Task: estimate the PBEsol ΔSCF on r²SCAN+rVV10 geometries result for a surface Ta atom (bonded to 10 Ta, and to 2 Cl and Mo of the adsorbate; 0.2 Å above the adsorbate-free surface's top heavy atom; one of 2 alike) beside reacted MoCl5 (split into Mo (on Ta) and 5 × Cl (on Ta)) on bare Ta(110) (coverage 0.81 per nm²) (remark: its lab check passed, but had no case like this; other products may be lower).
Answer: Ta 4f7/2 core-level binding energy (CLBE, Fermi-level reference, aligned to one measured peak) 22.36 eV and binding energy offset of the tantalum 4f7/2 photoemission peak from the substrate's own peak 0.80 eV

Task: estimate the RPBE ΔSCF on r²SCAN+rVV10 geometries result for a surface Ta atom (bonded to 5 N, and to Cl and Zr of the adsorbate; 0.5 Å below the adsorbate-free surface's top heavy atom; one of 2 alike) beside intact adsorbed ZrCl4 on adsorbate-free cubic-phase TaN(100) with structural distortion (θ = 0.65 nm⁻²) (remark: its lab check passed, but had no case like this; the thin slab distorts; the surface is metastable, as it has a lower form; the slab is probably too thin, so it may be 0.4 eV off; its calibration, in a metal, may not carry over).
Answer: Ta 4f7/2 core-level binding energy (CLBE, Fermi-level reference, aligned to one measured peak) 23.72 eV